DFT results

1. ordered Cd0.75Hg0.25Se (P-43m), neutral missing Cd atom, 32-atom cell, from the pure elements: revPBE (remark: doubtful: it includes the strain energy of another functional's geometry) formation energy 2.36 eV